## HfO2 (amorphous, 6.7 surface OH per nm²), surface Hf atom (bonded to 6 O, and to N of the adsorbate; 1.5 Å below the adsorbate-free surface's top heavy atom) beside reacted Al(NMe2)3 (turned into C6H19AlN3 (with H from the slab, on Hf and O)), surface coverage 0.84 nm⁻²
PBEsol ΔSCF on r²SCAN+rVV10 geometries results
remark: its lab check passed, but had no case like this; one small patch, and a learned potential made the glass; other products may be lower; less sure for a transition metal in a compound
ΔE_B(Hf 4f7/2) relative to the substrate line: 0.52 eV